Computed values

Within PBEsol on r²SCAN geometries, dissolved Os in CoSi2 (Fm-3m) (rich limits set by the pure elements or spontaneous vacancies, ignoring other compounds) (remark: the same calculation in r2SCAN missed its lab check; this route is in doubt) is found to have an activation energy for Co-vacancy-mediated diffusion at equilibrium under Co-rich conditions, referenced to the most stable site of 5.62 eV and a Q (V_Co mechanism, equilibrium, Si-rich, from the most stable site) of 2.62 eV.